DFT results

SrV2O6 (space group C2/m)
functional: DFT-PBEsol
remark: doubtful: two programs disagree under PBEsol
Poisson's ratio (Hill average): 0.255
longitudinal speed of sound in a polycrystal: 5.860 km/s

orthorhombic Co₇Fe₂Si₃ (space group No. 71)
functional: DFT-r2SCAN
Poisson's ratio (Hill average): 0.286
longitudinal speed of sound in a polycrystal: 7.104 km/s
transverse speed of sound in a polycrystal: 3.887 km/s
elastic Debye temperature: 584.2 K

cubic InIr₄Se₈ (space group No. 216)
functional: DFT-PBEsol
Poisson's ratio (Hill average): 0.368
longitudinal speed of sound in a polycrystal: 3.339 km/s
transverse speed of sound in a polycrystal: 1.524 km/s
elastic Debye temperature: 180.4 K

monoclinic Ca₂CoMgRh (space group No. 15)
functional: DFT-PBEsol
Poisson's ratio (Hill average): 0.322
longitudinal speed of sound in a polycrystal: 4.712 km/s
transverse speed of sound in a polycrystal: 2.415 km/s
elastic Debye temperature: 294.0 K

monoclinic CoFeNi₅Pd₂ (space group No. 8)
functional: DFT-r2SCAN
Poisson's ratio (Hill average): 0.324
longitudinal speed of sound in a polycrystal: 5.623 km/s
transverse speed of sound in a polycrystal: 2.870 km/s
elastic Debye temperature: 420.7 K

cubic InPd₄Sr (space group No. 216)
functional: DFT-PBEsol
Poisson's ratio (Hill average): 0.356

rock-salt LaTe (space group Fm-3m)
functional: DFT-HSE06
Poisson's ratio (Hill average): 0.341
longitudinal speed of sound in a polycrystal: 3.670 km/s
transverse speed of sound in a polycrystal: 1.802 km/s
elastic Debye temperature: 186.6 K
lab value: Debye temperature 175 K (NaCl type, calorimetric, from specific heat at helium temperatures)

hexagonal Ir₆MnW (space group No. 187)
functional: DFT-r2SCAN
remark: not the ground state
Poisson's ratio (Hill average): 0.274
longitudinal speed of sound in a polycrystal: 5.292 km/s
transverse speed of sound in a polycrystal: 2.952 km/s
elastic Debye temperature: 403.8 K